Crystal; Space group; System; Functional; Remark; Result
wurtzite-stannite ZnCu2SiSe4; -; -; r2SCAN; -; "first-neighbor distance r(Si–Se) 2.29 Å; first-neighbor distance r(Cu–Se) 2.39 Å; first-neighbor distance r(Zn–Se) 2.44 Å"
Mn3Ta2S8; Pbam; (110) surface, ending in Mn over S, S and Ta; r2SCAN; -; site-projected magnetic moment of the outermost Mn atoms 3.26 μ_B
rhombohedral Al3O3N; No. 166; vacant Al site, site 3a at 0 0 0, in the growth that favours it most; r2SCAN with HSE06 band edges; further charges may be stable; formation energy with the Fermi level at midgap 2.87 eV
orthorhombic zirconium selenide ZrSe3(010) surface; No. 63; 2 Se termination above Zr; r2SCAN+rVV10; -; surface energy γ 0.15 J m-2